Calculated properties

formula, method, calculated largest Eg near the Fermi energy [eV], calculated HOMO-LUMO gap [eV]
tetragonal WSrO4, r2SCAN+rVV10, 4.959, 4.959